Formula, Case, Method, Remark, E_elec(products) − E_elec(reactants) [eV], Reaction free energy at 200 °C with each gas at 1 bar [eV], Reaction free energy at 300 °C with each gas at 1 bar [eV], Reaction free energy at 400 °C with each gas at 1 bar [eV]
reaction Co(tmeda)Cl2(g) + H2O(g) → Co(s) + tmeda(g) + 1/2 O2(g) + 2 HCl(g), tmeda: tetramethylethylenediamine, optB88-vdW//rev-vdW-DF2, "this method missed its lab check, putting depositions too far uphill", 3.27, 2.05, 1.86, 1.66